Computed values

bixbyite In2O3 (Ia-3), C on O's site next to Ti on In's site, charge +2, spin 1/2, on the In site with 6 O at a mean 2.19 Å, about C1 symmetry, nucleus: Ti with 5 O at 1.97 to 2.07 Å and 1 C at 1.99 Å, part of the defect, 1.99 Å from the atom with the most spin by DD-PBE0 on HSE06 geometries (remark: not checked against measurements) => ⁴⁷Ti quadrupolar coupling constant -37.9 MHz
diamond-cubic Ge, Tiᵢ, at the measured lattice, charge +2, spin 1, about C3v symmetry, nucleus: Ti with 10 Ge at 2.57 to 2.93 Å, part of the defect and with the most spin by r2SCAN on HSE06 geometries (remark: not checked against measurements; a mean over unlike nuclei or directions) => ⁴⁷Ti quadrupolar coupling constant 12.2 MHz
rutile TiO₂ (P4₂/mnm), Cr_Ti, charge +1, spin 1/2, about C1 symmetry, nucleus: Ti with 6 O at 1.90 to 2.01 Å, 2.94 Å from the atom with the most spin by HSE06 (remark: not checked against measurements) => ⁴⁷Ti quadrupolar coupling constant -25.4 MHz, η 0.25
HfSiO4 (I41/amd), P on Si's site next to Ti on Hf's site, charge -1, spin 1, about Cs symmetry, nucleus: Ti with 7 O at 2.13 to 2.46 Å, part of the defect and with the most spin by r2SCAN on HSE06 geometries (remark: not checked against measurements; the sign means little, as η is near 1) => ⁴⁷Ti quadrupolar coupling constant -48.3 MHz
ferroelectric orthorhombic HfO₂, C_O-Ti_Hf complex, charge -1, spin 1/2, on the O site with 3 Hf at a mean 2.10 Å, about C1 symmetry, nucleus: Ti with 1 C at 1.89 Å and 6 O at 2.07 to 2.38 Å, part of the defect, 1.89 Å from the atom with the most spin by PBEsol on HSE06 geometries (remark: not checked against measurements; this charge is never the stable one; the electron may be partly the host's own) => ⁴⁷Ti quadrupolar coupling constant -54.7 MHz
monoclinic ZrO₂ (P2₁/c), La_Zr-Ti_Zr complex, charge -2, spin 1/2, about C1 symmetry, nucleus: Ti with 7 O at 1.92 to 2.66 Å, part of the defect and with the most spin by r2SCAN on HSE06 geometries (remark: not checked against measurements) => ⁴⁷Ti quadrupolar coupling constant -49.9 MHz
HfZrO4 (Pc), F on O's site next to Ti on Hf's site, polar orthorhombic phase, Hf and Zr in alternate (001) planes, charge +2, spin 1/2, on the O site with 1 Hf and 2 Zr at a mean 2.11 Å, about C1 symmetry, nucleus: Ti with 6 O at 1.88 to 2.11 Å and 1 F at 2.44 Å, part of the defect, 2.1 Å from the atom with the most spin by PBEsol on HSE06 geometries (remark: not checked against measurements) => ⁴⁷Ti quadrupolar coupling constant 45.7 MHz
wurtzite AlN (P63mc), Ga on Al's site next to Ti on Al's site, charge 0, spin 1/2, about C1 symmetry, nucleus: Ti with 4 N at 1.96 to 2.05 Å, part of the defect and with the most spin by DD-PBE0 on HSE06 geometries (remark: not checked against measurements) => ⁴⁷Ti quadrupolar coupling constant -35.7 MHz